Computed values

Compound, Symmetry, System, Theory, D(E) averaged from about 0.4 eV below to about 0.4 eV above EF [states/eV per atom]
C15 ZrMo2, Fd-3m, "Nb substituting for Mo, 25% Nb", PBEsol, 0.763
PdSe2, Pa-3, -, optB88-vdW, 0.553
Ag3As, P63cm, -, PBEsol, 0.244
rock-salt VC, Fm-3m, -, LDA, 0.576